Computed values

Mn3Fe3Ge2 in P-6m2 was studied in DFT-r2SCAN, where its density equals 7.62 g/cc, its energy relative to the most stable decomposition products equals 96 meV/atom, its atomisation energy per atom equals 3.96 eV atom⁻¹ and its total DOS at the Fermi energy equals 0.57 per eV per atom.
Pd13Ir3Sb16 in P-3m1 was studied in DFT-r2SCAN, where its density equals 9.92 g/cc, its energy relative to the most stable decomposition products equals 45 meV/atom, its atomisation energy per atom equals 4.00 eV atom⁻¹ and its total DOS at the Fermi energy equals 0.41 per eV per atom.
GaInAs2 in Pmc2_1 was studied in r²SCAN+rVV10, where its density equals 5.51 g/cc, its energy relative to the most stable decomposition products equals 25 meV/atom and its atomisation energy per atom equals 3.33 eV atom⁻¹.
BiLa3O4S2 in P3m1 was studied in r²SCAN+rVV10, where its density equals 6.47 g/cc and its atomisation energy per atom equals 6.14 eV atom⁻¹.